First-principles data

| Crystal | Space group | System | Functional | Remark | Result |
|---|---|---|---|---|---|
| KNaSe | F-43m, No. 216 | substitutional P impurity at the Se site, substitution level 1/8 | DFT-PBE | - | net spin moment of the cell 1 μB; largest spin moment on one atom 0.877 μB |
| HfZrTiN3 | P3m1 | neutral Hf vacancy, 24-atom cell, from the pure elements | DFT (r2SCAN) | doubtful: it includes the strain energy of another functional's geometry | defect formation energy 2.54 eV |